First-principles data

r2SCAN+rVV10 run on α-PdCl2(110), ligand transfer Cl* + Zn(C2H5)2 → C2H5* + ZnCl(C2H5), which hands C2H5 to a top Pd atom (originally bonded to 4 Cl), 1.55 nm² cell finished: Bader charge of the reacting Pd atom in the activated complex = 0.65 e, Bader charge of the reacting Cl atom in the activated complex = -0.47 e, Bader charge of the reacting Zn atom in the activated complex = 0.82 e, Bader charge of the reacting C atom in the activated complex = -0.31 e